Simulation summary

TM run on Pb2Si3C4Ge (I-4m2), on the lattice of Sn2Si3C4Ge finished: electronic density of states near the Fermi level (within about 0.2 eV) = 0.151 states/eV per atom
r2SCAN+D3(BJ)-ATM run on Ga2NSb (Pmc21), at 2 GPa finished: electronic density of states near the Fermi level (within about 0.2 eV) = 0.168 states/eV per atom
HISS run on Cu5Ti (Cmmm, no. 65) finished: electronic density of states near the Fermi level (within about 0.2 eV) = 0.381 states/eV per atom
MS1 run on L12 CuAu3, [110]–[001] shear strain: +3.6% (remark: doubtful: the k-mesh, or the interpolation on it, may be too coarse) finished: electronic density of states near the Fermi level (within about 0.2 eV) = 0.284 states/eV per atom, average v_F = 8.500 10⁵ m/s
PBEsol run on Al4ZrY (F-43m, no. 216) finished: electronic density of states near the Fermi level (within about 0.2 eV) = 0.371 states/eV per atom, VRH shear modulus G = 82.40 GPa, Young's modulus E in the Hill approximation = 194.4 GPa, C11 = 221.5 GPa, C12 = 40.85 GPa, C44 = 77.49 GPa
OFR2 run on RuMo2Al (Ama2) finished: electronic density of states near the Fermi level (within about 0.2 eV) = 0.740 states/eV per atom
HSE06 run on WVSi2C4 (P3m1, no. 156), with the lattice vectors of NbWSi2C4 finished: electronic density of states near the Fermi level (within about 0.2 eV) = 0.240 states/eV per atom
r2SCAN run on Al4Co5Si (P4/mmm, no. 123) finished: electronic density of states near the Fermi level (within about 0.2 eV) = 0.326 states/eV per atom, spin polarization near the Fermi level = 55.20 %, largest atomic spin magnetic moment = 0.729 μB
LDA run on BaLiN (P42/mmc, no. 131) finished: electronic density of states near the Fermi level (within about 0.2 eV) = 0.107 states/eV per atom
mBEEF run on La2Ge2Se (R-3m, no. 166), P = 6 GPa finished: electronic density of states near the Fermi level (within about 0.2 eV) = 0.335 states/eV per atom
LAK run on CaCu5-type Pt5Sr, ε_biax = +1.2% in the (10-10) plane finished: electronic density of states near the Fermi level (within about 0.2 eV) = 0.576 states/eV per atom
r2SCAN+SOC run on PtCu2Ag (I-4m2, no. 119) finished: electronic density of states near the Fermi level (within about 0.2 eV) = 0.342 states/eV per atom
vdW-DF3-opt1 run on ordered Ta2W0.5Mo0.5 (P4/mmm, no. 123) finished: electronic density of states near the Fermi level (within about 0.2 eV) = 0.951 states/eV per atom
SOGGA run on AlHf2C MAX phase (P63/mmc, no. 194) finished: electronic density of states near the Fermi level (within about 0.2 eV) = 0.287 states/eV per atom
r2SCAN+SOC run on RhZrTa4 (P4/mmm, no. 123) finished: electronic density of states near the Fermi level (within about 0.2 eV) = 0.945 states/eV per atom
SG4 run on GaIn2 (C2/m, no. 12), with the lattice vectors of In2Sn (remark: doubtful) finished: electronic density of states near the Fermi level (within about 0.2 eV) = 0.479 states/eV per atom